Calculated properties

| Compound | Space group | Case | Method | Remark | Result |
|---|---|---|---|---|---|
| gas-phase dissociative ionization e⁻ + GaMe2(SMe) → GaMe(SMe) + CH3⁺ + 2 e⁻ | - | - | CCSD(T)//ωB97X-D3(BJ) | not checked against measurements | thermochemical threshold at 0 K 13.03 eV |
| dissociative ionization of gaseous Ge(SiH3) by electron impact yielding Ge⁺ + SiH3 + 2 e⁻ | - | - | PBE0-D3(BJ)//ωB97X-D3(BJ) | not checked against measurements | thermochemical threshold at 0 K 10.18 eV |
| atomic zinc overlayer on the copper (111) surface | - | in-plane cell area 0.9 nm² | RPBE//rev-vdW-DF2 | not checked against measurements; lies above a mixture of thinner and denser layers in rev-vdW-DF2 | adsorption energy per adsorbate averaged over the adlayer, 4.4 per square nanometre, negative if bound -0.82 eV; adsorption energy per adsorbate averaged over the adlayer, 6.7 per square nanometre, negative if bound -0.84 eV; adsorption energy per adsorbate averaged over the adlayer, 8.9 per square nanometre, negative if bound -0.88 eV; adsorption energy per adsorbate averaged over the adlayer, 11.1 per square nanometre, negative if bound -0.90 eV; adsorption energy per adsorbate averaged over the adlayer, 13.3 per square nanometre, negative if bound -0.92 eV; adsorption energy per adsorbate averaged over the adlayer, 15.5 per square nanometre, negative if bound -0.95 eV |
| nitrogen vacancy (V_N) in the vicinity of the Si3N4/Si(001) interface | - | distance to interface 1 = 3.2 Å, in a-Si3N4, Si coordination number 3 | HISS | one site in one model; a metastable level in HSE06; the defect moves or rebonds away from this site; the same calculation in HSE06 missed its lab check | E(0/-1) − E_V, with E_V of Si 0.72 eV |
| amorphous-phase InGaZnO4 | - | reaction Ga-O + H2 → Ga-H + H-O of one molecule with one Ga-O bond, at one 2.13 Å bond picked for a low transition state, with the attacked Ga bonded to 5 O, and the leaving O to 2 Zn, 1 In and 1 Ga at angles of 93°, 121° and 129° to the bond, at the transition state | r2SCAN+rVV10 | a learned potential made the glass; reducing the cations instead may be far more favourable | Bader charge on the attacked Ga atom 1.88 e; QTAIM charge of the leaving O atom -1.20 e; Bader charge of the molecule's attacking hydrogen -0.29 e; q_Bader(transferred H) 0.30 e |
| aqueous Sc(OH)F(H2O)-OSc(OH)2(H2O) + HF reaction (Sc–O cleavage, Sc2O3 cluster model) | - | extra explicit waters: 3, etchant: 1 M, path: new group binds to the metal first | ωB97M-V/C-PCM//B3LYP-D4 | this method missed its lab check; the change with temperature is unreliable; the metal has fewer neighbors than in many solids, so may react far more easily than its film; the metal may hold too few waters; ωB97M-V's barriers on metals are below measured ones; forms with a further bridge, which can be much lower, were left out | log10(k_Eyring/s⁻¹) per bond at 80 °C with 1 mol/L etchant 6.8 |
| a-In-Ga-O (cation ratio In:Ga = 2:1) | - | O atom (of those within 4 Å) whose 1s level changes most at interstitial H (charge -1) | DFT-r2SCAN | such values missed their lab check; a learned potential made the glass; some sites include a lasting rearrangement of the glass; most sites probably have a lower form | average magnitude of C_Q = e²qQ/h for ¹⁷O across 8 sites 4.28 MHz; minimum magnitude of the ¹⁷O quadrupolar coupling constant C_Q over 8 sites 2.39 MHz; maximum magnitude of the ¹⁷O quadrupolar coupling constant C_Q over 8 sites 5.95 MHz; 1σ scatter of absolute ¹⁷O C_Q values over 8 sites 1.11 MHz |
| β-Si3N4 | No. 176 | Bi atom occupying a Si lattice site (Bi_{Si}), spin magnetic moments of 1 and 0 μB in charge states -2 and -3, respectively | DFT-HSE06 | it has rearranged away from the named sites | mass-weighted displacement ΔQ between charge states -2 and -3 3.98 amu^½ Å; maximum ionic displacement between the -2 and -3 charge states 0.69 Å |